We ran r2SCAN on an O atom (bonded to 1 In, 1 Ga and 1 Zn; 3.73 Å from the defect) at interstitial H (charge +1; as a hydroxyl; nearest metals Ga at 2.4 Å, In at 2.6 Å, In at 2.8 Å, Zn at 2.9 Å and Ga at 3.1 Å) in melt-quenched amorphous InGaZnO4 (quench rate 270 K/ps) (remark: not checked against measurements; a learned potential made the glass; without the cell's charged background, about 0.2 eV higher per unit of positive charge; with the core hole its sign may differ) and found that its initial-state ΔBE(O 1s) vs. the O mean in the defect-free film is 0.27 eV and its O 1s binding energy shift in the initial-state approximation, relative to the same atom without the defect is 0.43 eV.